Calculated properties

Formula; Symmetry; Case; Theory; Remark; Result
TaNaCs2Se4; I-42m; -; MACE-MPA-0+D3(BJ) (machine-learned potential); -; bulk modulus K 19 GPa
Al3GaBAs5; R3m; -; HSE06; -; lowest zone-center optical phonon frequency (negative if imaginary) 52.25 cm^-1
PdYLiGe; F-43m; -; r²SCAN; -; "mass density 6.673 g/cm^3; avg. NN distance r_NN 2.811 Å; unit-cell parameter a 6.492 Å; average Ge-site bond length (8 nearest neighbors) 2.811 Å"
ordered AlP0.6As0.4; R3m; -; BEEF-vdW; -; calculated band gap E_g 1.49 eV
ordered Ba0.25Sr0.75O; Pm-3m; -2% biaxial strain in the (001) plane; HSE06; -; "mass density 5.429 g/cm^3; avg. NN distance r_NN 2.579 Å; shortest Sr–neighbor distance in the first coordination shell 2.579 Å; maximum first-shell bond length around strontium 2.668 Å; strain along the (001) plane normal 1.373 %"
Ti5Rh4Co; P4/mmm; -; PET-OMat-S (machine-learned potential); without LO-TO splitting; highest Γ-point phonon frequency 274 cm^-1
Mg3Y3RhSi2; P-62m; -; PET-OMat-S (machine-learned potential); -; "c44 60.07 GPa; isotropic Poisson ratio (VRH) 0.232; longitudinal acoustic velocity (polycrystalline average) 5.666 km/s; polycrystalline shear wave velocity 3.348 km/s; θ_D^el 398.5 K"
PdCo3Ni2; P-6m2; -1.5% biaxial strain in the (11-20) plane, other dimensions held; r²SCAN; -; "average DOS within approximately ±0.2 eV of the Fermi level 0.903 states/eV per atom; spin polarisation of the electronic states near the Fermi level -69.40 %; maximum local spin moment 2.011 Bohr magnetons; strain energy 7.940 meV/atom; mean in-plane stress σ_∥ (positive = tensile) -7.811 GPa"
AlGa3P2Sb2; P3m1; -2% uniaxial strain along [11-20]; PET-OMat-S (machine-learned potential); -; volume per atom 25.1 Å³ per atom
Ti4TaCu3; P4/mmm; -; HSE06; -; average DOS within approximately ±0.2 eV of the Fermi level 0.728 states/eV per atom
WHf3N4; Cmmm; -; MACE-MPA-0 (machine-learned potential); -; volume per atom 11.3 Å³ per atom
BaSrFe2C6; Fm-3m; -; HSE06; doubtful; volume per atom 12.7 Å³ per atom